The (010) surface of Sc5HfZn6 (Cmmm) (14.0 Å film) was studied in r2SCAN+SOC, where its density of states within about 0.2 eV of the Fermi energy equals 0.986 states/eV per atom.

A Ti-on-vanadium substitution (Ti_{V}) in VInCd2As4 (I-4) (1/4 substitution) was studied in LDA (remark: doubtful: it includes the strain energy of another functional's geometry), where its substitution energy equals -0.8 eV.

Fe6SiSn2 (P-62m) was studied in WC, where its average volume per atom equals 14 Å³ per atom.

Within PBEsol+DMFT, a (110)-oriented surface of CoCs3H6 (Fm-3m) (9.3 Å thick film) is found to have a computed band-gap energy of 0.8 eV.

A Se-on-Hg substitution (Se_{Hg}) in alpha-mercury sulfide (1/12 substitution) was studied in r2SCAN+rVV10, where its substitution energy equals 1.8 eV.

A neutral Ta vacancy (V_{Ta}) in Nb6Ta (I4/mmm) (35-atom supercell, Ta-rich conditions) was studied in HSE (remark: doubtful: it includes the strain energy of another functional's geometry), where its defect formation enthalpy ΔH_f equals 3.0 eV.

A (010)-oriented film of manganese orthogermanate (Mn2GeO4) (thickness of about 14 Å, with substitution of the outermost Mn by Mg) was studied in PBEsol+DMFT, where its largest screened d-shell local moment in the paramagnetic phase equals 4.835 μB and its largest unscreened (instantaneous) d-shell local moment equals 4.852 μB.

Within r²SCAN, an In-on-Si substitution (In_{Si}) (site 1 of 3) in Pt3FeY2Si4 (C222) (1/12 substitution) is found to have a substitution energy of 1.0 eV.

Within optB86b-vdW, MgSc2Pd3 (P4/mmm) is found to have a density of states within about 0.4 eV of the Fermi energy of 0.567 states/eV per atom.

Within HSE, AgCa2 (Pnma) is found to have a computed band-gap energy of 0.0 eV.

Within GGA-PBEsol, Se substituting for Br in Y2O2BrI (P4mm) (1 in 4) (remark: doubtful: differences from other cells or methods may come from unequal k-meshes, smearings or other settings) is found to have a highest spin magnetic moment among all atomic sites of 0.804 μB.

Neutral antisite Pt on the Si sublattice (Pt_{Si}) in Pt4CaSi2 (P4_2/mnm) (28-atom supercell) was studied in r²SCAN, where its mean outward relaxation of the nearest neighbours around the defect equals 0.164 Å and its largest host-atom relaxation distance equals 0.227 Å.

Within GGA-PBEsol, the (10-10) surface of Li3YAs2 (P-3m1) (10.9 Å film) is found to have an E_vac − E_CBM of 3.7 eV.

Within MS-B86bl, a Cd-on-Mg substitution (Cd_{Mg}) in Ag4MgCa (F-43m) (1/4 substitution) is found to have a substitution energy of 0.1 eV.

Within LDA, a (110) film of Cd2ZnSe3 (about 8 Å thick ({21-30} on the underlying hexagonal axes), with Te for the outermost Se) is found to have an E_vac − E_CBM of 4.3 eV.

Within HSE, a (100)-oriented surface of WZn2MgN4 (I-42m) (11.7 Å thick film) is found to have an E_vac − E_VBM of 6.4 eV.